According to vdW-DF-C09, a Ti₂CrCo(110) slab (space group Fm-3m) (8.4 Å thick film) has a magnetic moment of 0.37 μB/atom.